First-principles data

With r²SCAN, we obtain for tetragonal In₃P₂As (I-4m2) a bulk modulus of 65 GPa. Calculations on monoclinic Ti₃SeS₂ (Cm) with GGA-PBEsol yield a bulk modulus of 147 GPa. Calculations on FeTeS (Pmn21) with SevenNet-l3i5 (machine-learned potential) yield a bulk modulus of 137 GPa. With MACE-MPA-0+D3(BJ) (machine-learned potential), we obtain for rhombohedral Hf₂N₂ClBr (R3m) a bulk modulus of 53 GPa. With PET-MAD-S 1.6 (machine-learned potential), we obtain for Ca2Si3B (R32) a bulk modulus of 76 GPa. With PET-OMat-S (machine-learned potential), we obtain for monoclinic MnSb₄ (C2/m) a bulk modulus of 37 GPa. With SevenNet-0 (machine-learned potential), we obtain for HfZr3Mn8 (P3m1) a bulk modulus of 165 GPa. With PET-OMat-S (machine-learned potential), we obtain for cubic Al₂NiCu₅ (Pn-3m) a bulk modulus of 142 GPa. Calculations on B4AsN3 (P-43m) with PET-OMAD-S+D3(BJ) (machine-learned potential) yield a bulk modulus of 272 GPa. With LDA, we obtain for tetragonal Pb₃GeSe₄ (I4/mmm) a bulk modulus of 62 GPa. With GGA-PBEsol, we obtain for monoclinic AlGaInN₃ (Cm) a bulk modulus of 171 GPa. Calculations on monoclinic GaInAl₃As₅ (Pm) with PET-OMAD-S+D3(BJ) (machine-learned potential) yield a bulk modulus of 69 GPa. Calculations on tetragonal BiLaO₂I₂ (P4mm) with r2SCAN+rVV10 yield a bulk modulus of 34 GPa. Calculations on half-Heusler NiTiSi with MACE-MPA-0+D3(BJ) (machine-learned potential) yield a bulk modulus of 160 GPa. Calculations on monoclinic NbTaAsP (Pc) with GGA-PBE yield a bulk modulus of 182 GPa. Calculations on cubic perovskite KBiO3 (Pm-3m) with GGA-PBEsol (remark: doubtful) yield a bulk modulus of 105 GPa.